{"formula": "amorphous InGaZnO₄ (a-InGaZnO₄)", "case": "O atom (bonded to 1 In and 2 Zn; 2.81 Å from the defect) at an O vacancy holding one H (charge +1; as H on metal; the missing O was bonded to 3 In and 1 Ga; nearest metals In at 2.2 Å, Ga at 2.3 Å, In at 2.3 Å, In at 2.7 Å and Ga at 3.6 Å)", "xc": "r²SCAN", "remark": "such values missed their lab check; a learned potential made the glass", "¹⁷O quadrupole coupling constant (C_Q) [MHz]": -3.68, "asymmetry parameter of the nuclear quadrupole interaction": 0.78}